{"compound": "PtPdSi2", "space_group": "P4mm", "system": "Ge replacing Si (Ge_Si) (next to 4 Pd and 2 Pt), 1 in 16", "method": "DFT-PBE", "lattice constant a [Å]": 3.431, "lattice constant c [Å]": 5.009, "mean distance from the doped site to its 6 nearest neighbours [Å]": 2.597, "change in volume per atom [%]": 0.706}